Calculated properties

Ba3AlSb3 (Cmce, No. 64)
functional: r²SCAN+rVV10
shear modulus: 17.6 GPa
Young's modulus: 45.2 GPa
ν: 0.28
ρ_calc: 4.96 g/cm³
bulk modulus: 34.5 GPa
universal anisotropy factor AU: 0.56
lab value: density = 4.998 g/cm³ (orthorhombic, X-ray density)

Y2CuO4 (I4/mmm, No. 139)
functional: r²SCAN+U
average Bader charge of Y: 2.22 e
average Bader charge of Cu: 1.06 e
average Bader charge of O: -1.37 e

thiospinel CuV2S4
functional: r2SCAN meta-GGA
reflectivity at 450 nm: 38 %
reflectivity at 550 nm: 33 %
reflectivity at 633 nm: 31 %
reflectivity at 650 nm: 30 %

Pd8In2Al (Immm)
functional: r2SCAN meta-GGA
interband ε2 at 3 eV: 9.1
interband ε2 at 5 eV: 4.8

CaY2Si6 (P6/mmm)
functional: r2SCAN meta-GGA
⟨V_Bader⟩(Ca): 13.2 Å3
⟨V_Bader⟩(Y): 15.8 Å3
⟨V_Bader⟩(Si): 21.6 Å3

Cs2Ca2P6O18·2H2O (P2_1/c, No. 14)
functional: r2SCAN meta-GGA
⟨V_Bader⟩(Cs): 37.5 Å3
⟨V_Bader⟩(Ca): 12.1 Å3
⟨V_Bader⟩(H): 2.2 Å3
⟨V_Bader⟩(P): 2.9 Å3
⟨V_Bader⟩(O): 18.0 Å3

V2Ru5SiB2 (P4/mbm)
functional: r2SCAN meta-GGA
electric field gradient (EFG) Vzz at boron nuclei: -0.14 ×10²¹ V/m²
quadrupole asymmetry parameter for boron: 0.95
magnitude of the B quadrupole coupling constant: 0.142 MHz
highest B NQR frequency: 0.081 MHz

Pb3MnCl8 (C222, No. 21)
functional: r²SCAN+U+rVV10
site-resolved magnetic moment (Mn): 4.50 μ_B

K3NiPd3O8 (C2/m, No. 12)
functional: r²SCAN+U shifted to the HSE06 gap
computed excess of the optical onset over the energy gap: 0.06 eV
direct-transition absorption onset at α = 10 × 10⁴ cm⁻¹: 3.47 eV
α_dir(589 nm): 0.00 per μm
ideal solar cell efficiency for a 0.5 μm thick absorber with direct absorption only: 15.6 %

NaMn3(HPO4)2(PO4) (C2/c, No. 15)
functional: r²SCAN+U
magnetic moment per atom: 0.0 μB/atom

LaSc2 (P-3m1, No. 164)
functional: r2SCAN meta-GGA
average Bader charge of La: -0.21 e

SrRuIr2Ga4 (R-3m, No. 166)
functional: r2SCAN meta-GGA
real relative permittivity (n² − k²) at 633 nm: 2.8
imaginary relative permittivity (2nk) at 633 nm: 17